Calculated properties

HSE06 hybrid DFT predicts that a neutral platinum monovacancy in PtRh2 (P-3m1) (supercell size: 27 atoms, chemical potential limit: Pt-rich) (remark: doubtful: it includes the strain energy of another functional's geometry) has an energy of formation of 1.44 eV.
When Fe3O4 (Fd-3m) is measured, the ordered moment is 3.6 μB (single crystal, for Fe, 298 K, B (octahedral) site, possibly 1.2% Ti, room temperature uncertain). DFT (PBEsol) gives inverse spinel Fe3O4 a near-Fermi-level density of states (DOS, window half-width ≈ 0.4 eV) of 0.861 states/eV per atom, a spin polarization ratio near the Fermi energy of -94.03 % and a largest single-site spin moment (m_max) of 3.148 Bohr magnetons.
HSE06 hybrid DFT gives Si substituting for Ga in Sr5Ga2Bi (Fmmm) (1 in 8) a near-Fermi-level density of states (DOS, window half-width ≈ 0.4 eV) of 0.647 states/eV per atom.
r2SCAN meta-GGA predicts that the (101) ZnIr5W4 surface (P4/mmm) (slab thickness = 11.0 Å) has a WF of 4.47 eV.